{"compound": "wolfram", "space_group": "Pm-3n, No. 223", "system": "Os_W center, most stable of the symmetry-inequivalent sites", "method": "DFT (r2SCAN)", "partial charge on osmium from Bader analysis [e]": -1.40, "Os site moment, m(Os) [Bohr magnetons]": 0, "V_rel [Å3]": -2.4, "closest Os-W contact [Å]": 2.81}